Within AM05, GaAlNP (space group Pmm2) (remark: doubtful) is found to have a N(E) within ~0.2 eV of E$_F$ of 0.046 states/eV per atom.